Simulation summary

1. hcp Ru(0001) with 4.0 O atoms per nm², deposited at random and annealed, mean of 2 samples, 101 Å² surface cell: LAK + Boltzmann transport (remark: the same calculation in r2SCAN missed its lab check; the samples are probably one ordered structure) 1 - p (0 for a specular surface) 0.677, surface-scattering contribution to the resistivity–thickness product per surface, thick-film limit 4.85 μΩ cm nm
2. electron-induced fragmentation of gas-phase BN into B⁺, a neutral nitrogen atom and 2 outgoing electrons, parent molecule: boron mononitride: r2SCAN-D4//ωB97X-D3(BJ) (remark: not checked against measurements) thermochemical threshold at 0 K 13.55 eV
3. amorphous In-Ga-Zn oxide (In:Ga:Zn = 1:3:6), H atom (neighbours Zn at 1.70 Å (which has 3 O), Zn at 1.75 Å (3 O); nearest O at 2.55 and 2.65 Å) at interstitial H (charge -1; as H on metal; nearest metals Zn at 1.7 Å, Zn at 1.7 Å, Zn at 2.9 Å, Ga at 3.0 Å and Zn at 3.3 Å): LAK on r2SCAN geometries (remark: such values missed their lab check, which had only other elements; a learned potential made the glass; usually not the lowest form at this charge; includes a lasting rearrangement of the glass) ²H C_Q 0.062 MHz, electric field gradient asymmetry parameter 0.17
4. W (Im3̄m), boron in an interstitial position, energetically favored site, boron surrounded by 6 W, supplied by B₂H₆ decomposition giving off H₂: r2SCAN+rVV10 on rescaled r2SCAN geometries (remark: the same calculation in r2SCAN missed its lab check on heats of solution) energy of solution ΔE_sol (ZPE not included) 2.32 eV, E_sol incl. r2SCAN ZPE 2.02 eV